MgAlGaSe$_{4}$ in P222, periodic 3/3 multilayer; TM (remark: doubtful: it includes the strain energy of another functional's geometry); ΔH$_{f}$ -0.86 eV per atom